zinc-blende ZnS [F-43m], Br on S's site, with the pure elements as reservoirs by rev-vdW-DF2 with HSE06 band edges (remark: not checked against measurements) → formation energy for EF in the middle of the band gap 0.74 eV, most stable charge state with the Fermi level at midgap 1 e
Ta_Ti defect at a depth of 4.5 Å in Si-terminated C49-TiSi2(021), a < c < b setting by rev-vdW-DF2 (remark: this method missed its lab check on pure metals; the real surface would probably be partly covered by its own adatoms) → substitutional energy of Ta at the Ti site (μ_Ta and μ_Ti from the pure solids) 0.61 eV
SiH2I/CoSi2(111) (Si termination, CH2CHCH2 precoverage 6.3 nm⁻²), surface cell area 1.12 nm² by optB88-vdW//rev-vdW-DF2 (remark: the same calculation in rev-vdW-DF2 missed its lab check on clean surfaces; the surface itself rearranges; the layer rearranges into a higher form than its reference, and a lower one may exist; the search may have missed a lower arrangement of the layer) → formation energy referenced to gas-phase SiH4, HI and H2 0.21 eV, E_ads − E_ads(clean surface), positive if weaker 1.97 eV
F_i near the a-SiO2/a-InGaZnO4 interface, 1.7 Å into amorphous InGaZnO4 from interface 2, bonded to 1 Ga + 1 Zn at charge +1 and to 1 In + 1 Zn at charge -1 by HSE06 hybrid DFT (remark: one site in one model; its depth differs with its charge) → spin-only total magnetic moment of the supercell, charge state -1 0.00 Bohr magnetons, d(F–Zn), shortest bond of the F atom, q = -1 2.005 Å, IAO charge of the F atom, charge state -1 -0.69 e